DFT results

transition-state theory on HSE06-D3(BJ)//r2SCAN+rVV10 predicts that the reaction OH* + aniline → NHPh* + H2O on OH-covered m-HfO2(-111) (terminal hydroxyls: 2.3 nm⁻², bridging hydroxyls: 2.3 nm⁻²) (at a gas pressure of 10 Pa, in a 1.31 nm² simulation cell) (remark: r2SCAN+rVV10 missed its lab check on sticking probabilities; a lower path may exist; an unconfirmed saddle; with estimated vibrations) has a Arrhenius activation energy of the reaction from the adsorbed state (250 °C) of 1.20 eV, a log10 of the rate constant of the reaction from the adsorbed state in s⁻¹ (250 °C) of 2.2, a log10 of the reverse rate constant in s⁻¹ (250 °C) of 8.8 and a log10 of the reaction probability per collision (250 °C) of -1.7.
HSE06 gives near-interface O vacancy in SiO2/GaN(1-100) (4.3 Å from interface 2 in a-SiO2, coordinated by 2 Si) (remark: one site in one model; shallow levels aren't counted) a stable charge with the Fermi level at the VBM of GaN of 2 e and a stable charge with the Fermi level at the CBM of GaN of 0.00 e.
HSE06 ΔSCF on r2SCAN+rVV10 geometries gives a Hf atom (in C4H12HfO4; bonded to 4 O, and to F of the surface) of reacted Hf(OMe)4 (turned into C4H12FHfO4 (with F from the slab, on Si)) on β-Si3N4(0001) with 6.0 F and 6.0 NH per nm² (θ = 0.67 nm⁻²) (remark: not checked against measurements; other products may be lower; less sure for a transition metal in a compound) a core-level Hf 4f7/2 binding-energy shift (relative to Hf bonded to 4 O in gaseous Hf(OMe)4) of -0.10 eV.
r²SCAN predicts that a Ga atom (bonded to 4 O; 3.29 Å from the defect) at interstitial H (charge -1; as a hydroxyl; nearest metals Ga at 2.6 Å, Ga at 2.6 Å, Ga at 2.8 Å, Ga at 2.9 Å and Ga at 3.1 Å) in amorphous Ga2O3 (remark: such values missed their lab check; a learned potential made the glass; metals trap two of the electrons, and in HSE06 such forms are almost never as stable as charge +1; includes a lasting rearrangement of the glass) has a quadrupole coupling C_Q of ⁷¹Ga of 17.4 MHz and a field-gradient asymmetry η of 0.76.
HSE06 + Boltzmann transport with a constant mean free path predicts that Ni5SrP3 (Cmcm) (r2SCAN-optimized geometry with lattice parameters a < c < b) (remark: not checked against measurements) has a transverse orbital magnetoresistance Δρ/ρ (averaged over three axes, with field times mean free path at 100 T nm) of 2.2 %, a transverse orbital magnetoresistance Δρ/ρ (averaged over three axes, with field times mean free path at 1000 T nm) of 60 %, a longitudinal orbital magnetoresistance Δρ/ρ (averaged over three axes, with field times mean free path at 100 T nm) of 0.98 % and a longitudinal orbital magnetoresistance Δρ/ρ (averaged over three axes, with field times mean free path at 1000 T nm) of 17 %.
scalar-relativistic r2SCAN predicts that an isolated neutral He–Rh atom pair (different orbitals for different spins, lowest state found) has a net number of unpaired spins (0.07 Å apart) of 1, a net number of unpaired spins (0.1 Å apart) of 1, a net number of unpaired spins (0.125 Å apart) of 1, a net number of unpaired spins (0.15 Å apart) of 1, a net number of unpaired spins (0.2 Å apart) of 1 and a net number of unpaired spins (0.25 Å apart) of 1.
HSE06-D3//r2SCAN+rVV10 predicts that AlEt3 adsorbed on α-cristobalite SiO2(101) with 2.4 OSiMe3 and 2.4 OH per nm² (0.61 intact molecules per nm²) (remark: not checked against measurements; distant slab atoms move, so it may depend on the cell's size; one of several forms of this termination; counts from the monomer, though the vapour can be largely dimers) has an adsorption energy (negative if bound) of -1.05 eV.
r²SCAN gives an O atom (bonded to 1 In, 1 Ga and 2 Zn; to 1 In, 1 Ga and 1 Zn without the defect; 3.74 Å from the defect) at an O vacancy holding two H (charge 0; as two H on metals; the missing O was bonded to 2 In and 2 Zn; nearest metals Zn at 2.1 Å, Zn at 2.2 Å, In at 2.2 Å, In at 2.5 Å and Zn at 3.5 Å) in a-InGaZnO (In:Ga:Zn = 1:1:2) (remark: not checked against measurements; a learned potential made the glass; with the core hole its sign may differ) an initial-state O 1s binding-energy shift (relative to its element's mean in the defect-free film) of 0.11 eV and an initial-state O 1s binding-energy shift (relative to the same atom without the defect) of 0.30 eV.